Computed values

LaNi2In2 [I4/mmm, tetragonal], (2 1 3) surface, no spin; r2SCAN+rVV10; WF: 3.71 eV
WMo8 [I4/mmm, tetragonal], (3 0 1) surface; r²SCAN; WF: 4.55 eV
Ce5Sn3 [I4/mcm, tetragonal], (1 1 2) surface; r2SCAN+rVV10; WF: 3.30 eV
Ag8In3 [P2_1/m, monoclinic], (1 0 5) surface; r²SCAN; WF: 4.34 eV
ScFe4Si2 [Pnnm, orthorhombic], (1 3 0) surface; r²SCAN; WF: 4.32 eV
Hf2NbGe2 [P4/mbm, tetragonal], (2 1 0) surface; r2SCAN+rVV10; WF: 4.19 eV
U2Pt3Al [C2/m, monoclinic], (3 1 0) surface; r²SCAN; WF: 3.54 eV
WGe2 [I4/mmm, tetragonal], (1 0 1) surface; r²SCAN; WF: 4.93 eV
full-Heusler Ni2NbGa, (3 3 1) surface, no spin; GGA-PBEsol; WF: 4.69 eV
MnRhGe [Pnma, orthorhombic], (1 0 1) surface; r²SCAN; WF: 4.34 eV
Ni4Pb3Sn [Pmmn], (112) surface, no spin; r²SCAN; WF: 4.13 eV
LaNi4Bi12 [Im-3, cubic], (1 0 0) surface, no spin; r2SCAN+rVV10; WF: 4.14 eV